First-principles data

Calculations on the reaction O2* → 2 O* on Ru(10-15) precovered with 5.9 C2H5 per nm² (1.35 nm² cell) with harmonic transition-state theory on optB88-vdW//rev-vdW-DF2 (remark: the same calculation in rev-vdW-DF2 missed its lab check on clean surfaces' barriers; it may split as it lands; the layer has a lower arrangement that the search missed; the layer rearranges into a higher form than its reference, and a lower one may exist; the search may have missed a lower arrangement of the layer) yield a log10 k_fwd (s⁻¹) at 200 °C of 12.3, a log10 k_fwd (s⁻¹) at 300 °C of 12.4 and a log10 k_fwd (s⁻¹) at 400 °C of 12.5. Calculations on C2H5(a) → C2H4(a) + H(a) on the Mo(111) facet with harmonic transition-state theory on rev-vdW-DF2 (remark: this method missed its lab check on barriers) yield a log10 k_fwd (s⁻¹) at 200 °C of 8.9, a log10 k_fwd (s⁻¹) at 300 °C of 9.6, a log10 k_fwd (s⁻¹) at 400 °C of 10.1 and a log10 of the site-normalized backward rate constant in s⁻¹ at unit coverages, 300 °C of 5.5.